Compound; System; Method; Remark; Energy (enthalpy) relative to AcBbA BcCaB stacking [meV per unit cell]; vdW gap d_vdW (atomic plane to atomic plane) [Å]
bilayer of α-In2Se3 (fourfold side down) on α-In2Se3 (fourfold side up) in AcBbA AbBcA stacking; at 1 GPa vertical pressure, sites listed from the bottom up, capitals for anions; optB86b-vdW; "not checked against measurements; a layer's own planes slip at some shifts, so it may keep its form only by symmetry; sensitive to the choice of valence shells"; 165.07; 3.609